A freestanding 0.49-nm-diameter nanowire oriented along the [010] direction of orthorhombic Cu3Al in No. 59 (repeat unit Al2Cu6 (8 atoms), axes chosen so that a is shorter than b) was studied in r²SCAN, where its broken-bond fraction of the ideal bulk-truncated structure (bulk bonds ≤ 3.08 Å) equals 46 % and its undercoordinated atom fraction (as cut, before relaxation) equals 100 %.
Within r²SCAN with a full core hole, an O atom (neighbours Ga at 1.95 Å (which has 5 O), Zn at 2.01 Å (4 O), In at 2.14 Å (6 O), Zn at 2.17 Å (6 O)) in amorphous InGaZnO_x (In/Ga/Zn molar ratio 2/1/1) (melt-quench model no. 8, without defects, 1 eV smearing, energy calibration from the experimental ZnO peak position) (remark: not checked against measurements; a learned potential made the glass) is found to have an O K-edge XANES peak height (absolute cross section, peak 1 of 3) of 1.23 Mb, a maximum cross-section σ_max of O K-edge absorption peak 2 of 3 of 0.73 Mb and an oxygen K-edge X-ray absorption cross section at peak 3 of 3 of 0.29 Mb.
An O atom (bonded to 3 Ga; 3.64 Å from the defect) (the lower in coupling of 2 such) at an O vacancy holding two H (charge +2; as one H on metal and a hydroxyl; the missing O was bonded to 3 Ga; nearest metals Ga at 1.9 Å, Ga at 2.3 Å, Ga at 2.5 Å, Ga at 2.7 Å and Ga at 2.9 Å) in Ga2O3 with an amorphous structure was studied in r²SCAN (remark: such values missed their lab check; a learned potential made the glass), where its ¹⁷O quadrupole coupling C_Q (eQV_zz/h) equals 4.80 MHz and its electric field gradient asymmetry parameter equals 0.47.
CHOH adsorbed on the (0001) surface of ruthenium precovered with 1.3 cod per nm² (1.59 nm² cell, cod: 1,5-cyclooctadiene) was studied in rev-vdW-DF2 (remark: an adsorbed state may be short-lived), where its nearest surface Ru distance from adsorbate C equals 2.06 Å, its nearest surface Ru distance from adsorbate O equals 2.24 Å, its length of the C–H bond in the adsorbed state equals 1.10 Å, its length of the C–O bond in the adsorbed state equals 1.49 Å and its length of the O–H bond in the adsorbed state equals 0.98 Å.
(CH3)2NNH2 adsorbed on Rh(111) precovered with 9.9 CO per nm² (1.01 nm² cell) was studied in optB88-vdW//rev-vdW-DF2 (remark: the same calculation in rev-vdW-DF2 missed its lab check on clean surfaces), where its chemisorption or physisorption energy (negative if bound) equals -1.66 eV and its shift in adsorption energy vs. the clean surface (positive if weaker) equals 0.06 eV.
An In atom (with a share of the trapped electrons; neighbours O at 2.23, 2.25, 2.28 and 2.30 Å; nearest metal Zn at 3.10 Å; 1.66 Å from the defect) at an O vacancy with one H 3.3 Å away (charge -1; as H on metal; the missing O was bonded to 3 In and 1 Zn; the metals nearest to the vacant site are In at 1.7 Å, In at 2.1 Å, In at 2.5 Å, In at 2.7 Å and Zn at 3.7 Å) in amorphous InGaZnO_x (In/Ga/Zn molar ratio 3/1/2) was studied in r²SCAN (remark: such values missed their lab check, which had only other elements; a learned potential made the glass; it may ionize in a larger cell; metals trap two of the electrons, and in HSE06 such forms are almost never as stable as charge +1; the sign means little, as η is near 1), where its ¹¹⁵In quadrupolar coupling constant C_Q equals 78 MHz and its electric field gradient asymmetry parameter equals 0.62.
θ-CuAl2 with S substituted on Cu sites at the (112)[1-10] symmetric tilt grain boundary (Γ = 1/0.83 atoms/nm²) was studied in r²SCAN (remark: not checked against measurements; the solute relaxes over 1 Å off that site), where its segregation energy from its most stable form, off the lattice sites beside an empty Cu site, in bulk CuAl2 (negative if bound) (most stable site) equals -0.99 eV.
An O atom (bonded to 1 In and 3 Ga; 3.60 Å from the defect) at an O vacancy (charge +2; the missing O was bonded to 1 In and 2 Ga; nearest metals Ga at 2.2 Å, Ga at 2.4 Å, Ga at 2.8 Å, Ga at 2.8 Å and In at 2.9 Å) in a-In-Ga-O (cation ratio In:Ga = 1:5) was studied in LAK on r²SCAN geometries (remark: such values missed their lab check; a learned potential made the glass), where its ¹⁷O quadrupole coupling C_Q (eQV_zz/h) equals -1.65 MHz.
2H-WS2 (P63/mmc) with I on 6.25% of the S sites (2.3×10²¹ cm⁻³) (bulk layered crystal, periodic array of neutral dopants, at the undoped r2SCAN+rVV10 lattice, no spin-orbit coupling) was studied in TASK on r²SCAN+rVV10 geometries (remark: the same calculation in HSE06 missed its lab check; the sampled k-points may miss some valleys), where its optical (conductivity) effective mass of electrons equals 0.601 m_0 and its unscreened plasma frequency equals 2.30 eV.
a free-standing rutile (P42/mnm) TiO2(110) slab with 6 cation layers (2 Ga_Ti and 1 V_O in a bare 2×1 cell of 38 Å², dopants in the first subsurface cation layer) was studied in r²SCAN+rVV10 (remark: not checked against measurements), where its effective coordination number averaged over Ga sites equals 4.9, its average bond length d_avg at the Ga site equals 1.907 Å, its average net Bader charge per Ga atom equals 1.96 e, its d_min(Ga–Ga) equals 3.22 Å, its nearest oxygen vacancy–gallium distance equals 2.16 Å and its change in bond vectors far from the dopant atoms (mean) equals 0.01 Å.
Within HSE06 ΔSCF on r²SCAN geometries, an O atom (neighbours In at 2.04 Å (which has 5 O), In at 2.08 Å (5 O), In at 2.11 Å (5 O); 2.85 Å from the defect) at an O vacancy with one H 3.6 Å away (charge -1; as H on metal; the missing O was bonded to 2 In and 1 Zn; the metals nearest to the vacant site are In at 1.6 Å, In at 2.1 Å, In at 2.2 Å, Zn at 2.6 Å and Zn at 3.1 Å) in amorphous InGaZnO_x (In/Ga/Zn molar ratio 3/1/1) (remark: not checked against measurements; a learned potential made the glass; it may ionize in a larger cell; metals trap two of the electrons, and in HSE06 such forms are almost never as stable as charge +1; without the cell's charged background, about 0.2 eV higher per unit of positive charge) is found to have an O 1s XPS binding energy shift vs. the mean over O atoms in the defect-free film of -0.22 eV.
Within r²SCAN, a C dangling bond (backed by three Si, a C adatom over a second-layer C) with added Cl near the interface of SiO2 on the polar faces of 4H-SiC (0.4 Å into the amorphous SiO2 from interface 1, the Si face, (0001), of 4H-SiC against SiO2) (remark: one site in one model; the site was built around H, so may be tight; a lower structure may be missing; not checked against measurements) is found to have an Eb(Cl) at constant q = 0 (vs. free Cl atom, Eb > 0 means bound) of 2.87 eV, a chlorine binding energy referenced to the isolated atom (Fermi energy at the center of the 4H-SiC bandgap, positive if favorable) of 2.17 eV and an E_bind(Cl) (isolated-atom reference, exothermic positive, EF = E_CBM of 4H-SiC) of 2.87 eV.
Within RPBE on rescaled r²SCAN geometries, a free-standing 0.87 nm thick (111) film of TiSi2 in Fddd (with a the shortest axis and c the longest, 14 atomic layers, both faces Si-terminated and cut 0.28 Å above the next Si layer, with 4.4 O atoms/nm² adsorbed in an ordered layer on the top face) (remark: not checked against measurements; partly reconstructed from the ideal cut; for the clean film: partly reconstructed from the ideal cut) is found to have an energy of adsorption per oxygen atom from 1/2 O2, negative when bound, neglecting zero-point vibrations of -3.43 eV.
Within r²SCAN, P_Si + H near the Si3N4/Si(001) interface (in the silicon, 1.2 Å away from interface 1) (remark: one site in one model; not checked against measurements) is found to have a passivation energy relative to H2 molecules (negative if exothermic) with the Fermi level at Si midgap of 0.02 eV.
Co_3/ZnO(10-10) (wurtzite, bare surface) (lowest-lying isomer found, unreacted with the support) was studied in rev-vdW-DF2 (remark: the same calculation in r2SCAN+rVV10 missed its lab check; rests on an intact structure that is metastable against reacting with the surface; a cluster changed between flat and heaped in this method), where its per-atom dissociation energy of the supported cluster into isolated adatoms equals 0.74 eV, its dissociation energy for loss of one atom as an isolated adatom equals 1.17 eV, its energy per atom relative to the bulk metal equals 1.85 eV and its Eb = (E_slab + n E_atom − E_cluster/slab)/n equals 3.32 eV.
Within LAK on r²SCAN geometries, an In atom (bonded to 5 O and 1 H; to 6 O without the defect; 2.02 Å from the defect) at an O vacancy with one H 4.3 Å away (charge -1; as H on metal; the missing O was bonded to 2 In and 2 Zn; the metals nearest to the vacant site are In at 1.7 Å, Zn at 1.9 Å, Zn at 2.0 Å, Zn at 2.6 Å and Zn at 3.3 Å) in amorphous InGaZnO_x (In/Ga/Zn molar ratio 1/1/2) (remark: such values missed their lab check, which had only other elements; a learned potential made the glass; it may ionize in a larger cell; metals trap two of the electrons, and in HSE06 such forms are almost never as stable as charge +1; includes a lasting rearrangement of the glass) is found to have a ¹¹⁵In quadrupolar coupling constant C_Q of 198 MHz.
the reaction Zr(N(CH3)2)(Cp)* → Zr(Cp)* + N(CH3)2* on Al-terminated D023-ZrAl3(110) was studied in RPBE//rev-vdW-DF2 (remark: this method puts whole depositions too far uphill), where its reaction energy with each species adsorbed separately equals -0.59 eV.
Within PBEsol, an ordered alloy with yttrium at a site fraction x = 1/8 on the indium sublattice of InP in No. 216 (charge-neutral In7YP8 cell with F-43m symmetry, under [111] uniaxial tensile stress, remaining stresses zero) is found to have a tensile Cauchy stress σ at a strain of 1% of 0.82 GPa, a tensile Cauchy stress σ at a strain of 2.5% of 2.09 GPa, a tensile Cauchy stress σ at a strain of 5% of 4.20 GPa, a tensile Cauchy stress σ at a strain of 7.5% of 6.25 GPa, a tensile Cauchy stress σ at a strain of 10% of 8.09 GPa and a tensile Cauchy stress σ at a strain of 12.5% of 9.62 GPa.
An O atom (bonded to 2 In and 1 Zn; 3.63 Å from the defect) at an O vacancy holding one H (charge +1; as H on metal; the missing O was bonded to 1 In and 3 Zn; nearest metals Zn at 2.0 Å, Zn at 2.2 Å, In at 2.6 Å, Zn at 2.7 Å and Zn at 3.2 Å) in a-In-Zn-O (cation ratio In:Zn = 1:5) was studied in LAK on r²SCAN geometries (remark: such values missed their lab check; a learned potential made the glass), where its ¹⁷O quadrupole coupling C_Q (eQV_zz/h) equals 5.34 MHz.
Within r²SCAN+rVV10, a C atom (bonded to 2 C and N) of intact adsorbed aniline on bare Cu2O(111) (coverage 0.81 per nm²) (remark: another termination may be more stable; the surface is metastable, as it has a lower form; includes a rearrangement of the slab) is found to have an internuclear distance of the carbon-carbon bond of 1.39 Å, a carbon–nitrogen bond length of 1.45 Å and a Δz above the uppermost heavy atom of the adsorbate-free surface of 1.9 Å.
Within r²SCAN, O interstitial in amorphous In2O3 (at a site where it rests at charge 0 as a peroxide ion, with O bonded to In at 2.20 Å, In at 2.49 Å, In at 2.58 Å, In at 2.65 Å, and O bonded to In at 2.21 Å, In at 2.27 Å, In at 2.31 Å) (remark: a learned potential made the glass; not checked against measurements, and a related check on crystals missed; one site in one model) is found to have a (0/2-) charge transition level above the VBM of 0.55 eV.
Within HSE06 on r²SCAN+rVV10 geometries, a free-standing (001) film of 6 cation layers cut from polar orthorhombic (Pca21) Hf0.5Zr0.5O2 (polar axis c, Hf and Zr in alternate planes, with 2 H2O taken up on each face per 26 Å² cell, faces named by its polarization as cut) (remark: the same calculation in r2SCAN+rVV10 missed its lab check; the film left that phase as it relaxed, and what it became depends on the search; rough, as the bare film leaves this phase) is found to have an integral adsorption energy per H2O, starting from the uncovered film (negative for exothermic uptake) of -1.212 eV.
Within r²SCAN on r²SCAN+rVV10 geometries, a Pca2_1 Hf0.5Zr0.5O2 (001) slab in vacuum (6 cation layers) (polar axis c, Hf and Zr in alternate planes, 1×2 cell, with 2 × (OH⁻ added on the positive face and H⁺ added on the negative face), doped with 1 Ta for Hf and 1 N for O per 53 Å² cell, dopants in the middle layers) (remark: not checked against measurements; sensitive to the arrangement of H; its sign can depend on which middle layer the dopants took) is found to have an E_vac offset change vs. undoped film (P+ face minus P− face) of -0.06 eV.
a shorted capacitor of wurtzite Al0.86Sc0.14N (0001) between Ti(0001) electrodes (8 cation planes thick, ordered alloy with zigzag chains of the rarer cation, hcp Ti strained to fit the film, single domain) was studied in PBEsol on r²SCAN+rVV10 geometries (remark: the same calculation in r2SCAN+rVV10 missed its lab check; an interface reacted; includes any change in the interface's bonding), where its switching-induced shift of the electron injection barrier (P away from minus toward the electrode) equals -1.00 eV.
S on As's site next to Zn on Ga's site in CuAu-I ordered InGaAs2 in P-4m2 (an ordered alloy, in its lowest form at each charge) was studied in DD-r²SCAN (remark: not checked against measurements), where its Ω_rel at q = 0 equals -4.6 Å3, its biaxial strain coefficient of the formation energy, (001) plane, tensile strain positive, charge state q = 0 equals 11 meV/%, its min. dE_f/dε over orientations (uniaxial stress ∥ [100], tetragonal cell, tensile ε > 0, q = 0) equals 1 meV/% and its strain coefficient of the formation energy (tension positive) for uniaxial loading along [100] of the tetragonal cell with free lateral relaxation, most positive over orientations, charge 0 equals 10 meV/%.
Within RPBE//rev-vdW-DF2, the reaction 3/2 [RhCl(CO)2]2(g) + 11/4 Si2H6(g) → Rh3Si4(s) + 3/2 SiCl2(g) + 6 CO(g) + 33/4 H2(g) (remark: this method missed its lab check, putting depositions too far uphill) is found to have a reaction energy (electronic) of -0.17 eV.
Vacancy-mediated migration of bismuth in cubic ZrN in No. 225 (substitutional on the N site, paired with V_N) was studied in RPBE on r²SCAN geometries (remark: the same calculation in r2SCAN missed its lab check), where its Ea for diffusion at constant cv equals 2.55 eV.
In2O3 (cubic, Ia-3) with a substitutional Re content of 9.5×10²⁰/cm³ (3.12% of In lattice sites) (periodic neutral impurity centers of point group -3, first coordination shell of 6 O, pristine r2SCAN lattice vectors, non-SOC calculation) was studied in LAK on r²SCAN geometries (remark: the same calculation in HSE06 missed its lab check), where its computed ΔEg on doping (host-like band edges) equals 0.080 eV.
An O atom (bonded to 1 In and 2 Ga; 3.39 Å from the defect) at an O vacancy (charge 0; the missing O was bonded to 2 In, 1 Ga and 1 Zn; nearest metals In at 1.9 Å, Ga at 2.2 Å, Zn at 2.4 Å, In at 2.8 Å and Ga at 3.5 Å) in amorphous InGaZnO_x (In/Ga/Zn molar ratio 2/3/1) was studied in HSE06 on r²SCAN geometries (remark: such values missed their lab check; a learned potential made the glass), where its ¹⁷O quadrupole coupling C_Q (eQV_zz/h) equals 6.31 MHz.
Within HSE06 on r²SCAN geometries, an O atom (bonded to 2 In and 1 Ga at 1.83 to 2.09 Å) in amorphous In-Ga-Zn oxide (In:Ga:Zn = 2:1:3) (defect-free, quenched sample 7) (remark: such values missed their lab check; a learned potential made the glass) is found to have a ¹⁷O quadrupole coupling C_Q (eQV_zz/h) of 4.16 MHz.
Within a mean-field microkinetic model on optB88-vdW//rev-vdW-DF2 (worse than guessing on published processes), Ir-on-Ir(111) thermal ALD (CpIr(cod) → O2 → NH3) (doses: 10 Pa for 2 s then 100 Pa for 10 s then 100 Pa for 10 s, with 5 s purges, cod: 1,5-cyclooctadiene) (remark: this model missed its lab check; the model has no sink for the precursor's carbon, so any that stays limits growth) is found to have an ALD window start temperature (temperature scan 50 to 400 °C) of 300 °C.
Within LAK on r²SCAN geometries, a Ga atom (bonded to 4 O; 2.46 Å from the defect) at interstitial H (charge -1; as a hydroxyl; nearest metals Ga at 2.5 Å, Zn at 2.5 Å, Zn at 2.5 Å, Zn at 2.6 Å and Ga at 2.7 Å) in a-Ga-Zn-O (cation ratio Ga:Zn = 2:1) (remark: such values missed their lab check; a learned potential made the glass; metals trap two of the electrons; includes a lasting rearrangement of the glass; the sign means little, as η is near 1) is found to have a nuclear quadrupole coupling constant C_Q of ⁷¹Ga of -12.1 MHz.